{"formula": "perfect crystal of fcc Cu", "case": "pulled normal to (111) at 0 K with the lateral lattice held and no shear, in its smallest cell, which allows no slip", "xc": "r2SCAN", "mean lateral stress (at the highest normal stress, tension positive) [GPa]": 9.3}